{"formula": "AlFrS2", "sg": "C2/c, No. 15", "xc": "r2SCAN+rVV10", "E_f [eV atom⁻¹]": -1.53}
{"formula": "YPdP", "sg": "P63/mmc", "xc": "r2SCAN meta-GGA", "E_f [eV atom⁻¹]": -1.38}
{"formula": "C13H14FNO2S2Si", "sg": "P-1, No. 2", "xc": "r2SCAN+rVV10", "E_f [eV atom⁻¹]": -0.14}
{"formula": "CoMnScGe2", "sg": "I-4m2, No. 119", "xc": "r2SCAN meta-GGA", "E_f [eV atom⁻¹]": -0.45}